{"formula": "the second transition state in the aqueous cleavage of the Ga-P bond of Ga(OH)2(H2O)-PH2 (a cluster model of GaP) by H3PO4", "case": "2 further explicit waters, etchant at 1 mol/L, a path on which the metal first binds the new group; at this point: 2 H transfers", "xc": "B3LYP-D4/C-PCM", "length of the Ga–P bond to the leaving group [Å]": 2.365, "absolute value of the imaginary frequency [cm⁻¹]": 1142}